reaction Ru(CH2CHCHCH2)(PhEt)* → Ru(CH2CHCCH2)(PhEt)* + H* on Ru(10-15) precovered with 5.9 CO per nm², 1.69 nm² cell, PhEt: ethylbenzene by harmonic transition-state theory on r2SCAN+rVV10//rev-vdW-DF2 (remark: the same calculation in rev-vdW-DF2 missed its lab check on clean surfaces' barriers; any barrier to entering the layer is left out; may be too fast, as any rise to the separated fragments isn't counted) → log10(reaction probability per collision from the gas) at 300 °C, site blocking by the layer ignored 0.0